DFT results

| crystal | symmetry | theory | calculated widest gap near the Fermi level [eV] | calculated gap between filled and empty levels [eV] |
|---|---|---|---|---|
| GeSi13 | P1 | DD-PBE0 | 0.962 | 0.962 |